Computed values

Calculations on the band of the skeletal bend at C bonded to three C and Hf (mixed with the C-C stretch of CH3 bonded to C; the higher in wavenumber of 2 such; 2 modes per cell) at the reacting site after the step O-H* + Hf(MeCp)2Me(OMe) → O-Hf(MeCp)Me(OMe)* + MeCpH on α-cristobalite SiO2(101) with 4.9 single silanols per nm² (1.6 nm² cell) with r²SCAN+rVV10 (remark: not checked against measurements; the product may have lower forms) yield an out-of-plane IR intensity per cell of 0.8 km/mol.
With rev-vdW-DF2, we obtain for the band of the symmetric C-H stretch of CH3 bonded to In (2 modes per cell) at the reacting site after the step InMe3 → InMe2* + Me* on Ru(0001), with a quarter layer of O in hcp hollows (2×2) (1.0 nm² cell) (remark: not checked against measurements; the product may have lower forms) an out-of-plane IR intensity per cell of 2.8 km/mol.
Calculations on the band of the Ge-Si stretch of Si bonded to three C and Ge (mixed with the motion of the slab's own bonds; one mode per cell) at the reacting site after the step SiMe3(NMe2) → SiMe3* + NMe2* on bare p(2x2) Ge(100) slab with buckled Ge–Ge dimers (1.3 nm² cell) with PBEsol (remark: not checked against measurements; the product may have lower forms; rough, from few k-points) yield an IIR per cell (in-plane, x + y) of 18 km/mol.
Calculations on the band of the bend of CH bonded to two C and Ru (mixed with the C-C stretch of CH bonded to two C and Ru; the 3rd highest in wavenumber of 4 such; 3 modes per cell) at the reacting site after the step O-H* + Ru(EtCp)(dmpd) → O-Ru(EtCp)* + Hdmpd (dmpd = 2,4-dimethylpentadienyl) on hydroxylated monoclinic HfO2(-111), with 2.3 terminal OH and 2.3 bridging OH per nm² (1.3 nm² cell) with r²SCAN+rVV10 (remark: not checked against measurements; the product may have lower forms) yield an out-of-plane IR intensity per cell of 4.2 km/mol.
Calculations on the band of the bend of OH bonded to Ga and In (the higher in wavenumber of 2 such; one mode per cell) at the reacting site after the step O-H* + HfCl4 → O-HfCl3* + HCl on amorphous InGaZnO4 with 6.9 OH/nm² (1.2 nm² cell) with r²SCAN+rVV10 (remark: not checked against measurements; one small patch, and a learned potential made the glass; the product may have lower forms) yield an out-of-plane IR intensity per cell of 6.7 km/mol.
Calculations on the band of the C-C stretch of CH2 bonded to C and Ru (mixed with the umbrella of CH3 bonded to C; scissor of CH2 bonded to C and Ru; the higher in wavenumber of 2 such; one mode per cell) at the reacting site after the step Ru(dmbd)(CO)3 → Ru(dmbd)(CO)2* + CO (dmbd = 2,3-dimethylbutadiene) on (0001) surface of β-Si3N4 bearing 6.0 NH2 and 6.0 NH per square nanometer (1.5 nm² cell) with rev-vdW-DF2 (remark: not checked against measurements; the product may have lower forms) yield an out-of-plane IR intensity per cell of 0.1 km/mol.
Calculations on the band of the twist of NH2 bonded to two Mo (one mode per cell) at the reacting site before the step NH2* → NH* + H* (earlier: NH2 is adsorbed alone) on bare Mo(110) (1.1 nm² cell) with PBEsol (remark: not checked against measurements) yield an out-of-plane IR intensity per cell of 0.0 km/mol.
Calculations on the band of the Si-N stretch of N bonded to two C and Si (mixed with the N-C stretch of CH3 bonded to N; N-C stretch of CH2 bonded to C and N; one mode per cell) at the reacting site after the step Si-H* + Hf(NEtMe)4 → Si-NEtMe* + HfH(NEtMe)3 on (2×1)-reconstructed Si(100) surface with each dimer atom capped by a single H (1.2 nm² cell) with rev-vdW-DF2 (remark: not checked against measurements; the product may have lower forms) yield an out-of-plane IR intensity per cell of 5.9 km/mol.